We ran r2SCAN+rVV10 on the reaction Ge-Se + NH3 → Ge-NH2 + H-Se of one molecule with one Ge-Se bond in vitreous GeSe (at one 2.4 Å bond picked as typical, with the attacked Ge bonded to 2 Se and 2 Ge, and the leaving Se to 2 Ge at an angle of 94° to the bond) (remark: this method missed its lab check on reaction energies; a learned potential made the glass; other bonds change too) and found that its energy of reaction from the separated gas molecule and glass, negative when energetically favored is 1.23 eV.
We ran optB88-vdW//rev-vdW-DF2 on CH3CHCH* → CH2CHCH* + H* on the Al-terminated NiAl(100) surface (remark: not checked against measurements) and found that its reaction energy relative to isolated adsorbed species, without coadsorbate interactions is -0.50 eV.